Q: What does r2SCAN on HSE06 geometries give for Ti on Si's site next to interstitial H in 4H-SiC in P63mc (4H polytype, charge 0, spin 1/2, on the quasi-cubic site of Si, about Cs symmetry, nucleus: Si with 4 C at 1.83 to 1.90 Å, 3.16 Å from the atom with the most spin, mean of 2 alike) (remark: this charge is never the stable one)?
A: The net spin on the atom (in its Voronoi cell) is 0.004 electrons.